crystal	case	functional	remark	work function Φ of the uncoated substrate [eV]
unmodified copper (111)	ordered monolayer of the sulfonic acid C4H10O3S (R-SO3H → RSO3* + ½ H2, R = butyl), areal density 3.64 nm⁻², 1-molecule supercell	optB88-vdW on rev-vdW-DF2 geometries	not checked against measurements; noisy by about 0.05 eV	5.08